Computed values

PET-MAD-S 1.6 (machine-learned potential) gives a neutral missing Ru atom (next to 3 Hf and 5 Sc) in Hf1 Ru3 Sc2 in P-3m1 (36-atom supercell, elemental reference states) an E_f of 1.5 eV. MACE-MPA-0 (machine-learned potential) gives a neutral missing N atom in N1 Sc1 Ti1 in Pnma (24-atom supercell, elemental reference states) an E_f of 3.7 eV. hybrid DFT (HSE06) gives a neutral missing Sb atom in Ba1 Pd2 Sb1 Sn1 in P4/nmm (30-atom supercell, elemental reference states) (remark: doubtful: it includes the strain energy of another functional's geometry) an E_f of 2.0 eV. DFT (r2SCAN) gives a neutral missing As atom in ordered In0.25Ga0.75As0.25Sb0.75 in Pmm2 (32-atom supercell, elemental reference states) an E_f of 2.8 eV. hybrid DFT (HSE06) predicts that a neutral missing S atom in Pd5 S2 in P-1 (28-atom cell, S-rich growth conditions) (remark: doubtful: it includes the strain energy of another functional's geometry) has an E_f of 1.6 eV. hybrid DFT (HSE06) predicts that neutral Ir on the Zn site (site 3 of 4) in Cu1 Ir1 Zn6 in Pmm2 (32-atom supercell, elemental reference states) (remark: doubtful: it includes the strain energy of another functional's geometry) has an E_f of 0.1 eV. MACE-MPA-0 (machine-learned potential) predicts that a neutral In-on-As antisite in In2PAs in P3m1 (36-atom cell, from the pure elements) has an E_f of 0.0 eV. BEEF-vdW predicts that neutral Pb on the Te site (next to 3 Cd, 2 Pb and 1 Sn) in Cd1 Pb1 Sn1 Te3 in P1 (36-atom supercell, elemental reference states) (remark: doubtful: it includes the strain energy of another functional's geometry) has an E_f of 1.6 eV. hybrid DFT (HSE06) gives neutral Pd on the Si site in Pd1 Pt1 Si1 in P4/nmm (24-atom supercell, elemental reference states) (remark: doubtful: it includes the strain energy of another functional's geometry) an E_f of 2.6 eV. DFT (PBEsol) gives a neutral missing Sn atom in ordered MgSn0.5Ge0.5N2 in Pc (32-atom supercell, elemental reference states) an E_f of 8.2 eV. PET-MAD-S 1.6 (machine-learned potential) predicts that a neutral missing Ba atom (next to 3 Br, 1 Pd and 2 Pt) in Ba4 Br2 Pd1 Pt1 in P2/m (32-atom supercell, elemental reference states) has an E_f of 2.0 eV. hybrid DFT (HSE06) gives neutral Ga on the Sb site in ordered GaAs0.8Sb0.2 in I-4 (40-atom supercell, elemental reference states) (remark: doubtful: it includes the strain energy of another functional's geometry) an E_f of 2.2 eV.